Calculated properties

When the reaction [C4H10O3P]* + Ru(chd)(CO)3 → [C4H10O3P]Ru(chd)(CO)2* + CO (Ru(chd)(CO)3 = tricarbonyl(1,3-cyclohexadiene)ruthenium) at a full inhibitor layer of butylphosphonic acid (bound by BuPO3H2 + OH* → PC4H10O3* + H2O; 3.4 per nm²) on amorphous SiO2 with 4.1 OH per nm² (1.45 nm² cell) is calculated with optB88-vdW//r2SCAN+rVV10 (remark: not checked against measurements; from a constrained structure, not a true saddle; one patch of a glass that a learned potential made; the slab has a lower form), the energy of the transition state with respect to the separated reactants is 0.73 eV and the transition-state energy relative to the adsorbed state is 1.73 eV.

We ran optB88-vdW//r2SCAN+rVV10 on the reaction HfCp(NMe2)3 → Hf(C5H5)(NMe2)2* + NMe2* (HfCp(NMe2)3 = (cyclopentadienyl)tris(dimethylamido)hafnium) at a full inhibitor layer of butanal (bound by butanal → C4H7O* + ½ H2; 3.8 per nm²), less one molecule per cell, on Ru (0001), bare (1.57 nm² of surface per supercell) (remark: not checked against measurements; from a constrained structure, not a true saddle; the inhibitors move aside, over an unknown barrier; the top may be a constrained point on the way into the layer) and found that its energy of the transition state with respect to the separated reactants is 0.02 eV and its shift of the transition-state energy by the inhibitor, inhibited less uninhibited surface, each at its best site is 1.72 eV.

When the reaction [C2H3O2]* + Hf(NEtMe)4 → NEtMe* + [C2H3O2]Hf(NEtMe)3 (Hf(NEtMe)4 = tetrakis(ethylmethylamido)hafnium) at a full inhibitor layer of acetic acid (bound by AcOH + NH2* → C2H3O2* + NH3; 4.3 per nm²), less one molecule per cell, on NH2/NH-terminated amorphous Si3N4 (4.3 NH2/nm², 4.3 NH/nm²) (1.16 nm² of surface per supercell) is calculated with rev-vdW-DF2//r2SCAN+rVV10 (remark: not checked against measurements; from a constrained structure, not a true saddle; its edge-sharing tetrahedra may be unusually reactive; one patch of a glass that a learned potential made; the slab has a lower form), the energy of the transition state with respect to the separated reactants is 1.14 eV.

We ran r2SCAN+rVV10 on the reaction HfCl4 → HfCl3* + Cl* at a full inhibitor layer of benzenethiol (bound by PhSH → C6H5* + S* + ½ H2; 2.0 per nm²), less one molecule per cell, on bare W(110) (1.48 nm² cell) (remark: not checked against measurements) and found that its energy of the transition state with respect to the separated reactants is -2.47 eV, its transition-state energy relative to the adsorbed state is 0.18 eV, its shift of the transition-state energy by the inhibitor, inhibited less uninhibited surface, each at its best site is 0.55 eV and its ΔE_r for forming the adsorbed products from the non-interacting reactants is -3.04 eV.